{"compound": "an isolated pair of neutral Ne and Pb atoms", "system": "lowest electronic state found, relative to the separate atoms", "method": "scalar-relativistic PBE0", "remark": "not checked against measurements; lacks spin-orbit coupling, which matters here", "pair interaction energy at an interatomic distance of 0.9 Å [eV]": 167.8, "pair interaction energy at an interatomic distance of 1 Å [eV]": 108.8, "pair interaction energy at an interatomic distance of 1.1 Å [eV]": 69.56, "pair interaction energy at an interatomic distance of 1.2 Å [eV]": 44.52, "pair interaction energy at an interatomic distance of 1.3 Å [eV]": 28.64, "pair interaction energy at an interatomic distance of 1.4 Å [eV]": 18.57}
{"compound": "isolated neutral Ba–Lu atom pair", "system": "lowest electronic state found, relative to the separated-atom limit", "method": "scalar-relativistic ωB97M-V", "remark": "not checked against measurements", "pair interaction energy at an interatomic distance of 0.4 Å [eV]": 8441.8, "pair interaction energy at an interatomic distance of 0.45 Å [eV]": 5809.6, "pair interaction energy at an interatomic distance of 0.5 Å [eV]": 4133.4, "pair interaction energy at an interatomic distance of 0.6 Å [eV]": 2247.1, "pair interaction energy at an interatomic distance of 0.7 Å [eV]": 1277.6, "pair interaction energy at an interatomic distance of 0.8 Å [eV]": 756.4}
{"compound": "isolated neutral Co–Se atom pair", "system": "lowest electronic state found, relative to the separated-atom limit", "method": "scalar-relativistic ωB97M-V", "remark": "not checked against measurements", "pair interaction energy at an interatomic distance of 0.6 Å [eV]": 815.8, "pair interaction energy at an interatomic distance of 0.7 Å [eV]": 475.5, "pair interaction energy at an interatomic distance of 0.8 Å [eV]": 282.1, "pair interaction energy at an interatomic distance of 0.9 Å [eV]": 167.9, "pair interaction energy at an interatomic distance of 1 Å [eV]": 100.0, "pair interaction energy at an interatomic distance of 1.1 Å [eV]": 60.62}
{"compound": "isolated neutral Ni–Ru atom pair", "system": "lowest electronic state found, relative to the separated-atom limit", "method": "scalar-relativistic Hartree-Fock", "remark": "not checked against measurements", "pair interaction energy at an interatomic distance of 1.3 Å [eV]": 31.11, "pair interaction energy at an interatomic distance of 1.4 Å [eV]": 21.57, "pair interaction energy at an interatomic distance of 1.5 Å [eV]": 15.15, "pair interaction energy at an interatomic distance of 1.6 Å [eV]": 10.51, "pair interaction energy at an interatomic distance of 1.8 Å [eV]": 5.109, "pair interaction energy at an interatomic distance of 2 Å [eV]": 2.427}
{"compound": "an isolated pair of neutral Ca and Xe atoms", "system": "lowest electronic state found, relative to the separate atoms", "method": "scalar-relativistic r²SCAN", "remark": "not checked against measurements", "pair interaction energy at an interatomic distance of 1.2 Å [eV]": 95.72, "pair interaction energy at an interatomic distance of 1.3 Å [eV]": 68.70, "pair interaction energy at an interatomic distance of 1.4 Å [eV]": 50.10, "pair interaction energy at an interatomic distance of 1.5 Å [eV]": 36.83, "pair interaction energy at an interatomic distance of 1.6 Å [eV]": 26.75, "pair interaction energy at an interatomic distance of 1.8 Å [eV]": 14.25}
{"compound": "isolated neutral Al–Pb atom pair", "system": "lowest electronic state found, relative to the separated-atom limit", "method": "scalar-relativistic ωB97M-V", "remark": "not checked against measurements; lacks spin-orbit coupling, which matters here", "pair interaction energy at an interatomic distance of 1 Å [eV]": 135.1, "pair interaction energy at an interatomic distance of 1.1 Å [eV]": 87.09, "pair interaction energy at an interatomic distance of 1.2 Å [eV]": 57.23, "pair interaction energy at an interatomic distance of 1.3 Å [eV]": 38.15, "pair interaction energy at an interatomic distance of 1.4 Å [eV]": 25.59, "pair interaction energy at an interatomic distance of 1.5 Å [eV]": 17.12}
{"compound": "isolated neutral F–Nb atom pair", "system": "lowest electronic state found, relative to the separated-atom limit", "method": "scalar-relativistic CCSD(T)", "remark": "not checked against measurements; less sure, as one determinant describes the pair poorly", "pair interaction energy at an interatomic distance of 1.6 Å [eV]": -4.591}
{"compound": "isolated neutral F–La atom pair", "system": "lowest electronic state found, relative to the separated-atom limit", "method": "scalar-relativistic Hartree-Fock", "remark": "not checked against measurements", "pair interaction energy at an interatomic distance of 0.6 Å [eV]": 558.2, "pair interaction energy at an interatomic distance of 0.7 Å [eV]": 343.1, "pair interaction energy at an interatomic distance of 0.8 Å [eV]": 206.5, "pair interaction energy at an interatomic distance of 0.9 Å [eV]": 121.7, "pair interaction energy at an interatomic distance of 1 Å [eV]": 71.16, "pair interaction energy at an interatomic distance of 1.1 Å [eV]": 41.41}